{"compound": "A15 V3Pd", "space_group": "Pm-3n", "method": "DFT-PBEsol", "rigidity modulus [GPa]": 82, "elastic modulus [GPa]": 217}
{"compound": "LiCuTe", "space_group": "F-43m", "method": "DFT (r2SCAN)", "rigidity modulus [GPa]": 34, "elastic modulus [GPa]": 86}
{"compound": "Hf3Cu4Si2", "space_group": "P-62m", "method": "DFT (r2SCAN)", "rigidity modulus [GPa]": 90, "elastic modulus [GPa]": 228}
{"compound": "Mn2Fe", "space_group": "I4/mmm", "method": "DFT (r2SCAN)", "rigidity modulus [GPa]": 40, "elastic modulus [GPa]": 106}
{"compound": "TiVO3", "space_group": "R3c", "method": "DFT (r2SCAN)", "rigidity modulus [GPa]": 87, "elastic modulus [GPa]": 231}
{"compound": "YCuSn2", "space_group": "P21/m", "method": "DFT (r2SCAN)", "rigidity modulus [GPa]": 30, "elastic modulus [GPa]": 78}
{"compound": "HfZrSeS5", "space_group": "Pm", "method": "DFT (r2SCAN)", "rigidity modulus [GPa]": 18, "elastic modulus [GPa]": 46}
{"compound": "Sr3Ni2H9", "space_group": "P-3m1", "method": "DFT (r2SCAN)", "rigidity modulus [GPa]": 42, "elastic modulus [GPa]": 101}
{"compound": "BiIrO4", "space_group": "C2/c", "method": "DFT (r2SCAN)", "rigidity modulus [GPa]": 67, "elastic modulus [GPa]": 166}
{"compound": "mullite-type Bi2Fe2Al2O9", "method": "r2SCAN+U", "rigidity modulus [GPa]": 55, "elastic modulus [GPa]": 141}
{"compound": "ordered Ba0.2Sr0.8O", "space_group": "C2/m", "method": "r2SCAN+U", "rigidity modulus [GPa]": 53, "elastic modulus [GPa]": 133}
{"compound": "ZnTiN2", "space_group": "Pna21", "method": "DFT (r2SCAN)", "rigidity modulus [GPa]": 61, "elastic modulus [GPa]": 163}
{"compound": "ScMn2", "space_group": "Cmcm", "method": "DFT (r2SCAN)", "rigidity modulus [GPa]": 60, "elastic modulus [GPa]": 138}
{"compound": "AuScS2", "space_group": "R-3m", "method": "DFT (r2SCAN)", "rigidity modulus [GPa]": 19, "elastic modulus [GPa]": 51}
{"compound": "Ruddlesden-Popper Sr3Fe2O6", "space_group": "I4/mmm", "method": "DFT (r2SCAN)", "rigidity modulus [GPa]": 61, "elastic modulus [GPa]": 155}
{"compound": "LiAg3O2", "space_group": "Ibam", "method": "DFT (r2SCAN)", "rigidity modulus [GPa]": 21, "elastic modulus [GPa]": 59}
{"compound": "calcite-type FeBO3", "space_group": "R-3c", "method": "r2SCAN+U", "rigidity modulus [GPa]": 104, "elastic modulus [GPa]": 264, "experiment": "shear modulus 115.1 GPa (trigonal, 298 K, Hill average of single-crystal stiffnesses, Brillouin scattering)"}
{"compound": "MgCoGa", "space_group": "Imma", "method": "DFT (r2SCAN)", "rigidity modulus [GPa]": 71, "elastic modulus [GPa]": 174}
{"compound": "MnAl5", "space_group": "C2/m", "method": "DFT (r2SCAN)", "rigidity modulus [GPa]": 52, "elastic modulus [GPa]": 130}
{"compound": "ZrNCl", "space_group": "R-3m", "method": "r2SCAN+rVV10", "rigidity modulus [GPa]": 27, "elastic modulus [GPa]": 69}
{"compound": "Ti2PdC", "space_group": "P63/mmc", "method": "DFT (r2SCAN)", "rigidity modulus [GPa]": 62, "elastic modulus [GPa]": 167}
{"compound": "Mg2PdAg", "space_group": "P4/mmm", "method": "DFT (r2SCAN)", "rigidity modulus [GPa]": 31, "elastic modulus [GPa]": 84}
{"compound": "V(BF4)2", "space_group": "C2/m", "method": "r2SCAN+U+rVV10", "rigidity modulus [GPa]": 11, "elastic modulus [GPa]": 29}
{"compound": "CuAuF5", "space_group": "P-1", "method": "r2SCAN+U", "rigidity modulus [GPa]": 18, "elastic modulus [GPa]": 48}